Q: What does r²SCAN+rVV10 give for I2 Mg2 Te1 (R-3m)?
A: The energy separation ΔE to the next valence band is 0.00 eV.